- Ru-doped 2H-WSe2 (P63/mmc) with 4.17% of W sites substituted (6.7×10²⁰ cm⁻³), 3D bulk layered phase, charge-neutral ordered dopants, undoped r2SCAN+rVV10 cell, mm2 dopant site, no spin-orbit: TASK on r²SCAN+rVV10 geometries (remark: not checked against measurements; another form is close in energy, and other methods may prefer it) mean E − E_VBM of the Ru d level in the CB 1.51 eV, lower edge of the resonant Ru d level in the CB with respect to the VBM 1.24 eV, upper limit of the conduction-band Ru d level above the valence band maximum (VBM) 1.66 eV, filling factor of the Ru d level inside the conduction band (CB) 0.0 %, proportion of the ruthenium d level in the conduction band residing on ruthenium 34 %